Calculated properties

formula & symmetry & system & functional & remark & largest spin moment on one atom [μB] \\
\hline
SiO2 & P2_13, no. 198 & neutral Si-site vacancy (site 1 of 2), 24-atom supercell & r²SCAN & doubtful & 0.742 \\